According to HSE06 on r2SCAN geometries, an O atom (bonded to 2 Ga and 1 Zn at 1.86 to 1.96 Å) in a-InGaZnO4 model prepared by cooling at 270 K/ps (sample 1, generated by quenching, no defect introduced) (remark: such values missed their lab check; a learned potential made the glass) has an oxygen-17 quadrupolar coupling C_Q of 5.58 MHz.
At the r2SCAN molecular dynamics level, one impact of a neutral 25 eV Ar atom on rearranged form of amorphous SiO2 with F (incident along the normal, on a line that passes 0.56 Å from F 1.4 Å below the top and 0.92 Å from Si 2.3 Å below the top, slab at 0 K) (remark: not checked against measurements; one trajectory, not a mean; a learned potential made the glass) shows a number of the slab's bonds left broken (between the atoms that remain, after relaxing) of 1 and a number of new bonds in the slab (between the atoms that remain, after relaxing) of 2.
According to r2SCAN+rVV10, NH3 on hydroxylated h-La2O3(0001) (10.0 OH/nm²) (adsorbed without dissociation, 0.83/nm²) (remark: one of several forms of this termination; the surface is metastable, as it has a lower form; a bond of the surface opens) has a q_ads (Bader, net) of 0.01 e and an adsorbate-induced shift of the vacuum level of 0.02 eV.
At the r²SCAN level, Gd-doped wurtzite AlN with Gd on 33.3% of cation sites (0 GPa, Al32Gd16N48 quasirandom supercell, single configuration) (remark: not checked against measurements) shows a unit-cell dimension a of 3.356 Å and a c-axis lattice constant of 5.248 Å.
According to PBEsol + transition-state theory with r2SCAN vibrations, CaSi (Cmcm) (Ca-rich by 0.2 at.%) (remark: the same calculation in r2SCAN missed its lab check on diffusion in compounds; a lower path may exist) has an Ea of the net-transport (non-tracer) diffusivity of Si along a at 300 °C of 2.86 eV, a log10 of the mass-transport (non-tracer) diffusion coefficient of Si along the a axis in cm²/s at 100 °C of -40.6, a log10 of the mass-transport (non-tracer) diffusion coefficient of Si along the a axis in cm²/s at 300 °C of -27.0 and a log10 of the mass-transport (non-tracer) diffusion coefficient of Si along the a axis in cm²/s at 400 °C of -23.3.
At the HSE level, a Si atom (bonded to 1 H at 1.49 Å and 3 C at 1.85 to 1.88 Å; bonded to the added H; 0.9 Å into the 4H-SiC from the interface at the Si face (0001) of 4H-SiC) at interstitial H (charge -1; 0.6 Å into the amorphous SiO2 from the interface at the Si face (0001) of 4H-SiC) in a stack of SiO2 on the polar faces of 4H-SiC (remark: one small model of the interface) shows an IAO-derived net atomic charge q(Si) in the ground state of 0.92 e.
At the r2SCAN+rVV10//rev-vdW-DF2 level, adsorbed CH3N(CH2)CH3 on Al-terminated Al3Ti(110) (remark: the same calculation in rev-vdW-DF2 missed its lab check) shows a formation energy relative to CH4(g), NH3(g) and H2(g) of 2.33 eV.
At the GGA-PBEsol level, La-doped wurtzite Al0.67Sc0.33N with La on 16.7% of cation sites ((0001)-oriented film at -3% epitaxial strain, biaxial, one Al24Sc16La8N48 special quasirandom structure, uniform switching through the hexagonal layered (h-BN-type) phase) (remark: not checked against measurements) shows a ferroelectric switching barrier of 347.5 meV per formula unit, an energy of the switched state relative to the initial state, with the dopant sites unchanged of 1.2 meV per formula unit and a spontaneous polarization Ps (half the switched charge along c) of 111.8 μC cm⁻².
At the r²SCAN level, a Zn atom (bonded to 5 O; 3.52 Å from the defect) at an O vacancy (charge +2; the missing O was bonded to 3 In; nearest metals In at 2.1 Å, In at 2.4 Å, In at 2.5 Å, Ga at 3.1 Å and Zn at 3.5 Å) in amorphous multicomponent oxide with In, Ga and Zn cations in a mole ratio of 5:1:3 (remark: such values missed their lab check; a learned potential made the glass) shows an electric quadrupole interaction constant C_Q(⁶⁷Zn) of 19.9 MHz and a η (EFG) of 0.55.
According to r2SCAN+rVV10, Ni (Fm-3m) has a change in equilibrium volume relative to rev-vdW-DF2 of -2.7 %.
At the PBEsol on r2SCAN+rVV10 geometries level, a (10-10) slab in vacuum with 6 cation layers cleaved from bulk wurtzite ZnO (space group P6_3mc) (2×1 surface unit cell, area 34 Å², H2O adsorbed on both sides, 2 on each) (remark: the same calculation in r2SCAN+rVV10 missed its lab check) shows an E_surf (mean of both faces, relative to the crystal and free H2O at 0 K) of -0.31 J m-2 and an adsorption energy per H2O relative to the bare film (negative if favorable) of -1.371 eV.
At the r2SCAN+rVV10 level, a shorted capacitor of tetragonal (P4mm) PbTiO3 (001) between SrO-ended SrRuO3(001) electrodes (25 cation planes thick, ending in TiO2, cubic perovskite SrRuO3 strained to fit the film, abrupt single-domain model, at the interface that the polarization points toward) (remark: not checked against measurements) shows a height of the first electrode layer above the film's outermost cations of 1.93 Å, a buckling Δz of the first electrode plane of 0.26 Å, a Bader charge summed over the near half of the electrode, per interface area of 0.07 e/nm², a mean Bader charge on the outermost oxygen atoms of the film of -1.29 e and a largest outward offset of the film's O from its terminal cation layer of -0.17 Å.